First-principles data

Calculations on Sr on Zn's site in ZnInGaO4 (R3m) (ordered model, neutral, averaged over directions) with HSE06 (partly with r2SCAN force constants) + T-matrix and Boltzmann transport (remark: the same calculation in r2SCAN missed its lab check; the real, disordered material conducts heat much less well) yield a n_defect for a 10% reduction in κL at 300 K of 1.4e+19 cm⁻³ and a n_defect for a 50% reduction in κL at 300 K of 3.5e+20 cm⁻³.
With HSE06 (partly with r2SCAN force constants) + T-matrix and Boltzmann transport, we obtain for the point defect Sn_As in InAs (charge state +1, 2 unpaired electrons, free-carrier scattering neglected) (remark: the same calculation in r2SCAN missed its lab check on dopants that give free carriers; the defect's scattering is probably a little low; leaves out scattering by the defect's spin or reorientation; rough, as its electronic state depends on the k-points) a n_defect for a 10% reduction in κL at 300 K of 3.8e+18 cm⁻³ and a n_defect for a 50% reduction in κL at 300 K of 7.9e+19 cm⁻³.
With HSE06 (partly with r2SCAN force constants) + T-matrix and Boltzmann transport, we obtain for the point defect Si_i in β-Ga2O3 (C2/m) (charge state +4, free-carrier scattering neglected, directionally averaged) (remark: the same calculation in r2SCAN missed its lab check on dopants that give free carriers; the defect's scattering is probably a little low; rough, as a distortion around the defect is nearly unstable) a n_defect for a 10% reduction in κL at 300 K of 5.7e+18 cm⁻³ and a n_defect for a 50% reduction in κL at 300 K of 1.1e+20 cm⁻³.
Calculations on Ge on Al's site in AlSb (F-43m) (charge -1, Ge relaxed off the site, like an interstitial beside a vacancy, no free-carrier scattering) with r2SCAN + T-matrix and Boltzmann transport (remark: this method missed its lab check on dopants that give free carriers; the defect's scattering is probably a little low) yield a n_defect for a 10% reduction in κL at 300 K of 1.8e+18 cm⁻³ and a n_defect for a 50% reduction in κL at 300 K of 2.6e+19 cm⁻³.
Calculations on the point defect Pd_Ga in GaN (charge q = 0, 2S = 3, direction-averaged) with PBEsol (partly with r2SCAN force constants) + T-matrix and Boltzmann transport (remark: the same calculation in r2SCAN missed its lab check; leaves out scattering by the defect's spin or reorientation) yield a n_defect for a 10% reduction in κL at 300 K of 6.2e+18 cm⁻³ and a n_defect for a 50% reduction in κL at 300 K of 1.1e+20 cm⁻³.
Calculations on the point defect Si_Zr in monoclinic ZrO2 (neutral charge state, relaxed off-site Si, orientation-averaged) with PBEsol (partly with r2SCAN force constants) + T-matrix and Boltzmann transport (remark: the same calculation in r2SCAN missed its lab check; the host's anharmonic force constants fit less well than usual) yield a n_defect for a 10% reduction in κL at 300 K of 3.5e+19 cm⁻³ and a n_defect for a 50% reduction in κL at 300 K of 5.4e+20 cm⁻³.
Calculations on the point defect Li_Si in 3C-SiC (F-43m) (charge state -1, 2 unpaired electrons, free-carrier scattering neglected) with r2SCAN + T-matrix and Boltzmann transport (remark: this method missed its lab check on dopants that give free carriers; the defect's scattering is probably a little low; leaves out scattering by the defect's spin or reorientation; may not be converged in the phonon mesh; rough, as its electronic state depends on the k-points) yield a n_defect for a 10% reduction in κL at 300 K of 5.6e+18 cm⁻³ and a n_defect for a 50% reduction in κL at 300 K of 8.9e+19 cm⁻³.
Calculations on gallium vacancies in GaSb (-3 charge state, excluding phonon scattering by free carriers) with PBEsol (partly with r2SCAN force constants) + T-matrix and Boltzmann transport (remark: the same calculation in r2SCAN missed its lab check on dopants that give free carriers; the defect's scattering is probably a little low; from a small supercell, whose images affect the defect strongly; the host's gap nearly or wholly closes in this functional; a lower structure may have been missed; this charge state may not be the stable one) yield a n_defect for a 10% reduction in κL at 300 K of 2.9e+18 cm⁻³ and a n_defect for a 50% reduction in κL at 300 K of 4.3e+19 cm⁻³.